DFT results

## orthorhombic LiAlGeO₄ (space group Imma)
r²SCAN results
shear modulus G: 108 GPa
modulus of elasticity: 270 GPa

## tetragonal DyCoSi₃ (space group I4mm)
r²SCAN results
shear modulus G: 78 GPa
modulus of elasticity: 197 GPa

## orthorhombic Cs₂SnO₃ (space group Cmcm)
r²SCAN results
shear modulus G: 19 GPa
modulus of elasticity: 49 GPa

## monoclinic GaGe₁₄VO₃₂ (space group Cm)
r²SCAN+rVV10 results
shear modulus G: 139 GPa
modulus of elasticity: 350 GPa

## orthorhombic Rh₂O₃ (space group Pbcn)
r²SCAN results
shear modulus G: 124 GPa
modulus of elasticity: 320 GPa

## marcasite-type OsP₂
r²SCAN results
shear modulus G: 172 GPa
modulus of elasticity: 410 GPa

## orthorhombic K₇LiSc₈Cl₁₆F₁₆ (space group Fmm2)
r²SCAN results
shear modulus G: 18 GPa
modulus of elasticity: 44 GPa

## layered LiRhO2 (space group R-3m)
r²SCAN results
shear modulus G: 57.7 GPa
modulus of elasticity: 151 GPa